Computed values

low-density amorphous InGaZnO4 (5.53 g/cm³), O atom (bonded to 2 In, 1 Ga and 1 Zn; 3.40 Å from the defect) at interstitial H (charge +1; as a hydroxyl; nearest metals Ga at 2.3 Å, In at 2.8 Å, In at 2.9 Å, In at 3.2 Å and In at 3.3 Å) by LAK on r2SCAN geometries (remark: such values missed their lab check; a learned potential made the glass) -> electric quadrupole coupling constant C_Q of the O-17 nucleus 3.59 MHz
In-Ga-Zn oxide (amorphous, 2:1:3 metal atomic ratio), O atom (bonded to 1 In, 1 Ga and 2 Zn; 3.54 Å from the defect) at interstitial H (charge +1; as a hydroxyl; nearest metals Zn at 2.4 Å, Zn at 2.4 Å, In at 2.7 Å, In at 2.8 Å and In at 2.8 Å) by r2SCAN (remark: such values missed their lab check; a learned potential made the glass) -> electric quadrupole coupling constant C_Q of the O-17 nucleus -2.70 MHz, EFG asymmetry parameter η 0.73
amorphous In-Ga-Zn oxide (In:Ga:Zn = 1:3:2), O atom (bonded to 1 In, 1 Ga and 2 Zn; 3.40 Å from the defect) at an O vacancy (charge +2; the missing O was bonded to 1 In and 2 Ga; nearest metals Ga at 2.3 Å, In at 2.3 Å, Ga at 2.8 Å, Ga at 3.2 Å and Ga at 3.2 Å) by HSE06 on r2SCAN geometries (remark: such values missed their lab check; a learned potential made the glass) -> electric quadrupole coupling constant C_Q of the O-17 nucleus -3.08 MHz
amorphous Ga-Zn oxide (Ga:Zn = 1:1), O atom (bonded to 1 Ga and 2 Zn; 3.55 Å from the defect) at interstitial H (charge -1; as a hydroxyl; nearest metals Ga at 2.3 Å, Zn at 2.5 Å, Zn at 2.8 Å, Zn at 2.9 Å and Zn at 3.0 Å) by r2SCAN (remark: such values missed their lab check; a learned potential made the glass; metals trap two of the electrons, and in HSE06 such forms are almost never as stable as charge +1; includes a lasting rearrangement of the glass) -> electric quadrupole coupling constant C_Q of the O-17 nucleus 4.17 MHz, EFG asymmetry parameter η 0.82